DFT results

We ran transition-state theory on optB88-vdW//r2SCAN+rVV10 on the reaction [C2H6N]* + Mo(CO)6 → [C2H6N]Mo(CO)5* + CO at a full inhibitor layer of bis(dimethylamino)dimethylsilane (bound by SiMe2(NMe2)2 → SiC4H12N* + C2H6N*; 1.1 per nm²) on clean TiN (100) facet (1.78 nm² surface unit cell, gas-phase pressure of 10 Pa) (remark: not checked against measurements; an unconfirmed saddle; with estimated vibrations) and found that its log10 k_fwd (k_fwd in s⁻¹, adsorbed reactant) at 250 °C is -7.8.

When the reaction N-H* + MoCl5 → N-MoCl4* + HCl at a full inhibitor layer of butanethiol (bound by BuSH + NH2* → C4H9S* + NH3; 3.4 per nm²), less one molecule per cell, on (2×1)-reconstructed Si(100) with each dimer capped by one NH2 and one H (NH2 groups all on the same side of the row) (1.18 nm² surface unit cell, gas-phase pressure of 10 Pa) is calculated with transition-state theory on rev-vdW-DF2//r2SCAN+rVV10 (remark: not checked against measurements; from a constrained structure, not a true saddle; the products lie above the transition state; with estimated vibrations), the log10 k_fwd (k_fwd in s⁻¹, adsorbed reactant) at 400 °C is 6.0.

When the reaction MoOF3* + H2 → MoHF3(OH)* on AlN(0001) (3 NH2 + 1 NH3 on every four surface Al atoms) with the surface product of N-H* + MoOF4 → N-MoOF3* + HF (1.00 nm² surface unit cell, gas-phase pressure of 10 Pa) is calculated with transition-state theory on HSE06-D3(BJ)//r2SCAN+rVV10 (remark: not checked against measurements; the adsorbed and transition states count from slightly different forms of the surface; the polar slab has an unscreened field; the precursor's own reaction is doubtful; the reference surface relaxed to a lower form; with estimated vibrations), the log10 k_fwd (k_fwd in s⁻¹, adsorbed reactant) at 250 °C is -8.1.

When the reaction Ru(EtCp)2 → Ru(EtCp)* + EtCp* (Ru(EtCp)2 = bis(ethylcyclopentadienyl)ruthenium) at a full inhibitor layer of aniline (bound by aniline → C6H6N* + ½ H2; 2.7 per nm²) on clean W(110) surface (1.48 nm² surface unit cell, gas-phase pressure of 10 Pa) is calculated with transition-state theory on optB88-vdW//r2SCAN+rVV10 (remark: not checked against measurements; a structure isn't fully relaxed; from a constrained structure, not a true saddle; with estimated vibrations), the log10 k_fwd (k_fwd in s⁻¹, adsorbed reactant) at 250 °C is -35.3.

We ran transition-state theory on rev-vdW-DF2//r2SCAN+rVV10 on the reaction Ge-H* + PH2(tBu) → Ge-PH2* + isobutane (PH2(tBu) = (tert-butyl)phosphine) on Si0.5Ge0.5(100)-(2×1), with one H on each dimer atom (1.22 nm² cell, gas at 10 Pa) (remark: this method missed its lab check on sticking probabilities; a lower path may exist; a structure isn't fully relaxed; one random arrangement of the alloy; with estimated vibrations) and found that its log10 k_fwd (k_fwd in s⁻¹, adsorbed reactant) at 250 °C is -13.2.

When the reaction [C6H6N]* + Ru(EtCp)2 → EtCp* + [C6H6N]Ru(EtCp) (Ru(EtCp)2 = bis(ethylcyclopentadienyl)ruthenium) at a full inhibitor layer of aniline (bound by aniline → C6H6N* + ½ H2; 4.3 per nm²), less one molecule per cell, on bare NiAl(110) (0.92 nm² cell, gas at 10 Pa) is calculated with transition-state theory on optB88-vdW//r2SCAN+rVV10 (remark: not checked against measurements; a higher saddle may lie on the way; a lower path may exist; crowded by its periodic images; from a constrained structure, not a true saddle; with estimated vibrations), the log10 k_fwd (k_fwd in s⁻¹, adsorbed reactant) at 250 °C is -24.9.

When the reaction [C2H5O]* + MoCl5 → Cl* + [C2H5O]MoCl4 at a full inhibitor layer of ethanol (bound by EtOH + OH* → C2H5O* + H2O; 3.4 per nm²) on amorphous WO3 with an OH density of 4.1 nm⁻², as a model of native W oxide (1.46 nm² surface unit cell, gas-phase pressure of 10 Pa) is calculated with transition-state theory on optB88-vdW//r2SCAN+rVV10 (remark: not checked against measurements; a higher saddle may lie on the way; an unconfirmed saddle; one patch of a glass that a learned potential made; with estimated vibrations), the log10 k_fwd (k_fwd in s⁻¹, adsorbed reactant) at 400 °C is -0.6.

We ran transition-state theory on optB88-vdW//r2SCAN+rVV10 on the reaction RuO4 → RuO3* + O* at a full inhibitor layer of 1-hexyne (bound by BuCCH → C6H9* + ½ H2; 6.3 per nm²) on clean Ru(0001) surface (1.57 nm² surface unit cell, gas-phase pressure of 10 Pa) (remark: not checked against measurements; a higher saddle may lie on the way; from a constrained structure, not a true saddle; its electronic state is in doubt; the adsorbed precursor is ionized, so this holds only at about one per cell; the top may be a constrained point on the way into the layer; the top of the way in, as none of the reaction's own was located; with estimated vibrations) and found that its log10 k_fwd (k_fwd in s⁻¹, adsorbed reactant) at 250 °C is -15.9.